First-principles data

crystal & symmetry & functional & average DOS within approximately ±0.4 eV of the Fermi level [states/eV per atom] \\
\hline
hexagonal Pt2B & P63/mmc & optPBE-vdW & 0.501 \\